DFT results

GeSc2Se2Te2 (Imm2) / DFT-PBEsol / average volume per atom: 25 Å3/atom